Formula; Space group; Case; experimental value; Theory; Remark; E_vac − E_F [eV]
rhombohedral titanium monofluoride; No. 166; nanosheet, 4L; -; MS-PBEl; -; 3.86
TiTa6W5; Immm; (001) surface, 20.5 Å film; -; r2SCAN; -; 4.87
orthorhombic CaBaGe; No. 62; (100) slab, 17.0 Å slab; -; SOGGA; -; 3.51
tetragonal Ga4PtIr3; No. 123; (110) slab, 10.3 Å slab; -; r2SCAN+SOC; -; 5.00
orthorhombic TaYN2; No. 62; (010) slab, 8.0 Å slab; -; MVS; -; 3.55
hexagonal AlAgY; No. 189; (10-10) slab, 6.2 Å slab; -; HSE06; -; 2.99
hexagonal Al2Sc; No. 194; (10-10) slab, 9.2 Å slab; -; LDA; -; 3.86
orthorhombic Al3Ag; No. 59; (010) slab, 8.0 Å slab; -; r2SCAN+rVV10; -; 4.48
orthorhombic Au3Pd4; No. 71; (010) slab, 3.9 Å slab; -; HSE06; -; 5.01
orthorhombic iron monoboride; No. 63; (100) slab, 4.2 Å slab; FeB (Pnma): work function = 3.6 eV; HSE06; doubtful; 4.34
hexagonal Co5Fe; No. 189; (10-10) slab, 7.4 Å slab; -; HSE06; doubtful: the cells may be in different spin or electronic states, so their differences needn't come from the stated change; 4.49
La3Pd; Pnma; (100) surface, 7.2 Å film; -; HISS; -; 2.83
MgPt2Al; P4/mmm; (110) surface, 10.2 Å film; -; HSE06; -; 4.50
MoNi2Al; P4/mmm; (110) surface, 7.6 Å film; -; LDA; -; 4.77
monoclinic Pd8SbP2; No. 12; (100) slab, 7.1 Å slab; -; r2SCAN+SOC; -; 4.67
Pd2InAl; P4/mmm; (110) surface, 17.3 Å film; -; HSE06; doubtful; 4.61
NbPt; -; (100) film, about 9 Å thick, with Ti for the outermost Nb; -; r2SCAN; -; 4.34
tetragonal Sn6Ru4Sc; No. 121; (001) slab, 4.9 Å slab; -; HSE06; -; 4.57
CoNbTi2; -; (110) surface slab, ≈8-Å-thick layer with the outermost Co substituted by Ir, indices in the ordered crystal's lattice basis; -; LDA; -; 3.94
GaScY; -; (100) surface slab, ≈8-Å-thick layer with the outermost Ga substituted by In, indices in the ordered crystal's lattice basis; -; LDA; -; 4.24
hexagonal ordered AlP0.5As0.5; No. 187; (11-20) slab, 7.3 Å slab; -; PBEsol; -; 5.54
hexagonal Au2Sb; No. 194; (0001) slab, 12.8 Å slab; -; r2SCAN; doubtful; 4.66
monoclinic Ni8PtCo2; No. 12; (100) slab, 12.3 Å slab; -; BEEF-vdW; -; 4.66
trigonal SnPt3Sc2; No. 164; (10-10) slab, 8.0 Å slab; -; PBEsol; -; 4.09
Ti2WNi; P4/mmm; (110) surface, 6.6 Å film; -; r2SCAN; -; 4.48
monoclinic AlAg6; No. 12; (001) slab, 6.3 Å slab; -; vdW-DF2; doubtful; 4.25
orthorhombic Cu6Au5Ni; No. 65; (010) slab, 5.8 Å slab; -; PBEsol; doubtful; 4.96
orthorhombic Ru3Cr; No. 44; (100) slab, 5.3 Å slab; -; HISS; -; 4.69
BiSbTe3; -; neutral Te-on-Bi antisite in a sheet, 20-atom cell; -; r2SCAN; doubtful; 4.87
tetragonal SnV7; No. 139; (100) slab, 10.6 Å slab; -; PBEsol; -; 4.62
Al2LaGe2; -; (11-20) surface slab, about 8 Å thick, with magnesium in place of the outermost lanthanum; -; PBEsol; -; 4.08
tetragonal gallium monoxide; No. 92; (001) slab, 13.5 Å slab; -; HSE06; -; 5.31